Computed values

| compound | system | method | remark | vacuum-referenced C 1s binding-energy shift (work function of the adsorbate-free surface added) vs. C bonded to H, 2 C and Ru in gas-phase bis(cyclopentadienyl)ruthenium [eV] |
|---|---|---|---|---|
| bare Mo(110) surface | C atom (bonded to H and 2 C, and to Mo of the surface) of intact adsorbed RuCp2, surface coverage 0.89 nm⁻² | RPBE ΔSCF on r2SCAN+rVV10 geometries | not checked against measurements; partly dissociated, with a bond stretched by over 18% | -1.65 |